{"formula": "Tl2Ba2CuO6 (Tl-2201)", "sg": "I4/mmm", "case": "+2.25% biaxial strain in (100), no Poisson relaxation", "xc": "PBE", "DOS near E_F (about ±0.4 eV) [states/eV per atom]": 0.112, "DOS spin polarization near E_F [%]": -6.58, "largest local spin magnetic moment μ_spin [Bohr magnetons]": 0.112, "strain energy [meV per atom]": 6.507}
{"formula": "InGaSSe", "sg": "P3m1", "xc": "vdW-DF-cx", "calculated energy gap [eV]": 0.68}
{"formula": "Al2GaAsSb2", "sg": "Imm2", "xc": "HSE06@PBE", "calculated energy gap [eV]": 1.12}
{"formula": "PbSnSr6O2", "sg": "Fm-3m", "xc": "PBE", "longitudinal wave speed c_L in a polycrystal [km/s]": 4.128, "isotropic aggregate V_S [km/s]": 2.578, "Θ_D (elastic) [K]": 278.3}